With DFT-r2SCAN, we obtain for CuTa4Se8 (P63/mmc) an average partial charge on copper by Bader partitioning of 0.56 e, an average partial charge on tantalum by Bader partitioning of 1.57 e and an average partial charge on selenium by Bader partitioning of -0.85 e.
Calculations on YS<sub>2</sub> (P2<sub>1</sub>/c, monoclinic) with DFT-r2SCAN yield a m<sub>e</sub>* (DOS) of 0.40 m₀, a N<sub>c</sub> at 300 K of 6.5e+18 cm⁻³, an energy difference between the first and second conduction bands of 1.18 eV, an effective mass of holes of 0.34 m₀, a valence band DOS mass of 2.1 m₀ and a valence band effective density of states N<sub>v</sub> at 300 K of 7.7e+19 cm⁻³.
With r²SCAN+rVV10, we obtain for TlSbBr<sub>4</sub> (C2/c, monoclinic) a conduction-band effective mass of 0.75 m₀.
With r²SCAN+SOC, we obtain for RnF<sub>4</sub> (P2<sub>1</sub>/c, monoclinic) a hole-band spin splitting of 0.00 meV, a linear-in-k valence-band spin-splitting parameter of 0.00 eV Å, a spin-orbit-induced spin splitting in the conduction band of 0.00 meV and a conduction-band spin-splitting coefficient α of 0.00 eV Å.